DFT results

## tetragonal (P42/nmc) HfO2 with Nb on 6.25% of the cation sites and N on 3.12% of the anion sites, stress-free, one quasi-random Hf30Nb2O62N2 cell
HSE06 on r²SCAN+rVV10 geometries results
remark: the same calculation in r2SCAN+rVV10 missed its lab check
relative energy with respect to the ferroelectric Pca2_1 phase: 63.6 meV per formula unit

## non-polar Pbcn phase of ZrO2 with 12.5% of the cations replaced by Sc and 12.5% by Nb, unstressed, disorder represented by a single Zr24Sc4Nb4O64 quasirandom cell
DFT (r2SCAN) results
remark: not checked against measurements
relative energy with respect to the ferroelectric Pca2_1 phase: 34.5 meV per formula unit

## AFE Pbca HfO2 containing substitutional N (9.38% of anion sites) and compensating O vacancies (4.69% of O sites), no external stress, supercell composition Hf32O55N6
DFT (r2SCAN) results
remark: not checked against measurements
relative energy with respect to the ferroelectric Pca2_1 phase: -7.2 meV per formula unit

## tetragonal (P42/nmc) ZrO2 with Bi on 6.25% of the cation sites and compensating vacancies on 1.56% of the O sites, stress-free, one quasi-random Zr30Bi2O63 cell
DFT (r2SCAN) results
remark: the same calculation in r2SCAN+rVV10 missed its lab check
relative energy with respect to the ferroelectric Pca2_1 phase: 13.7 meV per formula unit

## monoclinic (P21/c) HfO2 with La on 12.5% of the cation sites, Ti on 6.25% of the cation sites and compensating vacancies on 3.12% of the O sites, stress-free, one quasi-random Hf26La4Ti2O62 cell
DFT (PBEsol) results
remark: not checked against measurements; the polar phase is strongly distorted
relative energy with respect to the ferroelectric Pca2_1 phase: -16.6 meV per formula unit

## tetragonal P42/nmc ZrO2 with Sc and Ta substituting 6.25% and 6.25% of the cations, respectively, unstressed, disorder represented by a single Zr28Sc2Ta2O64 quasirandom cell
HSE06 on r²SCAN+rVV10 geometries results
remark: the same calculation in r2SCAN+rVV10 missed its lab check
relative energy with respect to the ferroelectric Pca2_1 phase: 36.4 meV per formula unit

## non-polar orthorhombic (Pbcn) HfO2 with Se on 6.25% of the anion sites, no external stress, supercell composition Hf32O60Se4
DFT (r2SCAN) results
remark: not checked against measurements
relative energy with respect to the ferroelectric Pca2_1 phase: -51.0 meV per formula unit

## Hf0.5Zr0.5O2:Al,Ta (6.25 and 6.25 cat%, respectively) in the monoclinic P21/c phase, unstressed, disorder represented by a single Hf14Zr14Al2Ta2O64 quasirandom cell
DFT (PBEsol) results
remark: not checked against measurements
relative energy with respect to the ferroelectric Pca2_1 phase: -55.4 meV per formula unit

## antipolar orthorhombic (Pbca) HfO2 with Al on 6.25% of the cation sites and compensating vacancies on 1.56% of the O sites, with the dopants filling adjacent cation planes in turn, normal to the polar phase's b axis, no external stress, supercell composition Hf30Al2O63
DFT (LDA) results
remark: not checked against measurements
relative energy with respect to the ferroelectric Pca2_1 phase: -7.5 meV per formula unit

## monoclinic P21/c HfO2 with uncompensated V_O on 3.12% of the O sites, no external stress, supercell composition Hf32O62
DFT (PBEsol) results
remark: not checked against measurements
relative energy with respect to the ferroelectric Pca2_1 phase: -51.3 meV per formula unit

## magnesium-doped HfO2, monoclinic P21/c polymorph, 3.12% cation-site substitution, 1.56% of O sites vacant as compensation, unstressed, disorder represented by a single Hf31MgO63 quasirandom cell
r²SCAN+rVV10 results
remark: not checked against measurements
relative energy with respect to the ferroelectric Pca2_1 phase: -45.4 meV per formula unit

## ZrO2 + 18.8 at.% Sn (cation basis), orthorhombic Pbca, antipolar, unstressed, disorder represented by a single Zr26Sn6O64 quasirandom cell
r²SCAN+rVV10 results
remark: not checked against measurements
relative energy with respect to the ferroelectric Pca2_1 phase: -7.2 meV per formula unit

## neodymium-doped HfO2, monoclinic P21/c polymorph, 6.25% cation-site substitution, 1.56% of O sites vacant as compensation, unstressed, disorder represented by a single Hf30Nd2O63 quasirandom cell
DFT (LDA) results
remark: not checked against measurements
relative energy with respect to the ferroelectric Pca2_1 phase: -26.2 meV per formula unit

## antipolar o-ZrO2 (Pbca) with 9.38% Ba cation substitution compensated by 4.69% vacancies on the O sublattice, unstressed, disorder represented by a single Zr29Ba3O61 quasirandom cell
r²SCAN+rVV10 results
remark: not checked against measurements; the polar phase is strongly distorted
relative energy with respect to the ferroelectric Pca2_1 phase: -5.4 meV per formula unit

## antipolar o-HfO2 (Pbca) with 6.25% Cd cation substitution compensated by 3.12% vacancies on the O sublattice, unstressed, disorder represented by a single Hf30Cd2O62 quasirandom cell
DFT (PBEsol) results
remark: not checked against measurements
relative energy with respect to the ferroelectric Pca2_1 phase: -19.3 meV per formula unit

## tellurium-doped tetragonal-phase HfO2 (P42/nmc), doping level 6.25% of cation sites, unstressed, disorder represented by a single Hf30Te2O64 quasirandom cell
DFT (PBEsol) results
remark: the same calculation in r2SCAN+rVV10 missed its lab check; the tetragonal cell is distorted, and is tetragonal only on average
relative energy with respect to the ferroelectric Pca2_1 phase: 73.7 meV per formula unit

## monoclinic (P21/c) HfO2 with La on 6.25% of the cation sites, Al on 6.25% of the cation sites and compensating vacancies on 3.12% of the O sites, stress-free, one quasi-random Hf28La2Al2O62 cell
r²SCAN+rVV10 results
remark: not checked against measurements; the polar phase is strongly distorted
relative energy with respect to the ferroelectric Pca2_1 phase: -19.0 meV per formula unit

## antipolar orthorhombic (Pbca) ZrO2 with Ta on 3.12% of the cation sites and N on 1.56% of the anion sites, stress-free, one quasi-random Zr31TaO63N cell
r²SCAN+rVV10 results
remark: not checked against measurements
relative energy with respect to the ferroelectric Pca2_1 phase: -12.1 meV per formula unit

## antipolar orthorhombic (Pbca) HfO2 with La on 3.12% of the cation sites, Al on 3.12% of the cation sites and compensating vacancies on 1.56% of the O sites, stress-free, one quasi-random Hf30LaAlO63 cell
HSE06 on r²SCAN+rVV10 geometries results
remark: not checked against measurements
relative energy with respect to the ferroelectric Pca2_1 phase: -15.2 meV per formula unit

## antipolar Pbca Hf0.5Zr0.5O2 co-doped with 12.5% Al and 6.25% Si on the cation sublattice and charge-compensated by 3.12% vacancies on the O sublattice, unstressed, disorder represented by a single Hf13Zr13Al4Si2O62 quasirandom cell
DFT (r2SCAN) results
remark: not checked against measurements; the polar phase is strongly distorted
relative energy with respect to the ferroelectric Pca2_1 phase: -14.0 meV per formula unit

## antipolar orthorhombic (Pbca) ZrO2 with Y on 6.25% of the cation sites, Ce on 3.12% of the cation sites and compensating vacancies on 1.56% of the O sites, stress-free, one quasi-random Zr29Y2CeO63 cell
DFT (LDA) results
remark: not checked against measurements
relative energy with respect to the ferroelectric Pca2_1 phase: -4.3 meV per formula unit

## antipolar o-HfO2 (Pbca) with 9.38% Ni cation substitution compensated by 4.69% vacancies on the O sublattice, unstressed, disorder represented by a single Hf29Ni3O61 quasirandom cell
DFT (PBEsol) results
remark: not checked against measurements; a structure wasn't relaxed in its final electronic state; an electronic state is unsure
relative energy with respect to the ferroelectric Pca2_1 phase: -18.1 meV per formula unit

## ZrO2 + 18.8 at.% Ti (cation basis), orthorhombic Pbca, antipolar, unstressed, disorder represented by a single Zr26Ti6O64 quasirandom cell
r²SCAN+rVV10 results
remark: not checked against measurements
relative energy with respect to the ferroelectric Pca2_1 phase: -2.1 meV per formula unit

## tetragonal (P42/nmc) HfO2 with Be on 3.12% of the cation sites and compensating vacancies on 1.56% of the O sites, stress-free, one quasi-random Hf31BeO63 cell
DFT (LDA) results
remark: the same calculation in r2SCAN+rVV10 missed its lab check; the tetragonal cell is distorted, and is tetragonal only on average
relative energy with respect to the ferroelectric Pca2_1 phase: 18.5 meV per formula unit